First-principles data

amorphous SiO₂ with a surface OH density of 4.1 nm⁻², band of the O-H stretch of OH bonded to Si (2 modes per cell) at the reacting site before the step O-H* + SiMe3(NEt2) → O-SiMe2(NEt2)* + CH4, cell area 1.5 nm² by PBEsol (remark: not checked against measurements; one small patch, and a learned potential made the glass; rough, from few k-points) -> IR intensity per cell summed over both in-plane directions 160 km/mol